{"compound": "Co₂NiAl", "space_group": "P4/mmm", "system": "at p = 12 GPa", "method": "DFT-LDA", "mean atomic volume [A^3/atom]": 10.1}
{"compound": "V3MoSi2", "space_group": "Fmm2", "method": "MACE-MPA-0 (machine-learned potential)", "remark": "without LO-TO splitting", "highest-frequency Γ mode without LO–TO splitting [cm⁻¹]": 322}
{"compound": "CaBiO₂I", "space_group": "Cmcm", "method": "DFT (PBEsol)", "static dielectric constant ε0": 16.9}
{"compound": "Mg₂Zn₄Se₅Te", "space_group": "P3m1", "method": "DFT (r2SCAN)", "density [g cm⁻³]": 4.620, "average nearest-neighbour interatomic distance [Å]": 2.488, "lattice parameter a [Å]": 4.124, "c [Å]": 20.32, "⟨dNN⟩ (Zn site, 4-fold coordination) [Å]": 2.508}
{"compound": "PdCuAl₂", "space_group": "Fm3̄m", "method": "rSCAN", "enthalpy of formation [eV/atom]": -0.55}
{"compound": "Ti₄V₂CN₅", "space_group": "P3m1", "method": "DFT (r2SCAN)", "ρ(300 K) [μΩ-cm]": 97.8}
{"compound": "TaRh", "space_group": "P4/mmm", "method": "PET-MAD-S 1.6 (machine-learned potential)", "lowest q = 0 optical phonon frequency ν_opt (minus sign if imaginary) [cm⁻¹]": 126.0}
{"compound": "Ti₂ZnNi₃Al₂", "space_group": "P4̄m2", "method": "DFT-LDA", "density of electronic states g(E) within roughly 0.2 eV on either side of the Fermi level [states/eV per atom]": 0.549}
{"compound": "GaAl₂N₃", "space_group": "P6₃mc", "system": "at p = 8 GPa", "method": "DFT (PBEsol)", "mean atomic volume [A^3/atom]": 10.4}
{"compound": "RbK₂LaBr₆", "space_group": "R3", "system": "-1% equibiaxial strain in (0001)", "method": "DFT (r2SCAN)", "lowest q = 0 optical phonon frequency ν_opt (minus sign if imaginary) [cm⁻¹]": 34.00, "mean electronic dielectric constant ε∞": 2.554, "isotropically averaged refractive index n(λ → ∞)": 1.598, "optical birefringence (extraordinary minus ordinary)": 0.000}
{"compound": "Sc₂AlN₃", "space_group": "I4/mmm", "system": "+1.5% axial strain in the [001] direction", "method": "GW (G₀W₀@r2SCAN)", "calculated direct gap Eg,dir [eV]": 1.578}
{"compound": "Rb₂ZrCl₂I₄", "space_group": "C2/m", "system": "(001) plane strained biaxially by +1.5%, remaining dimensions unchanged", "method": "DFT (PBEsol)", "remark": "without LO-TO splitting", "highest-frequency Γ mode without LO–TO splitting [cm⁻¹]": 308}